Simulation summary

Calculations on a surface Hf atom (bonded to 6 O; 0.9 Å below the adsorbate-free surface's top heavy atom) beside intact adsorbed Ru(EtCp)2 on bare monoclinic HfO2(001) (coverage 0.95 per nm²) with r²SCAN ΔSCF on r²SCAN+rVV10 geometries (remark: its lab check passed, but had no case like this; the surface is metastable, as it has a lower form; partly dissociated, with a bond stretched by over 18%; its calibration, in a metal, may not carry over; a bond of the surface opens; less sure, as electrons probably drifted into a level that the hole pulls down; less sure for a transition metal in a compound) yield a core-level Hf 4f7/2 binding energy (from the vacuum level of the adsorbate-free surface, calibrated to one measured line) of 21.97 eV.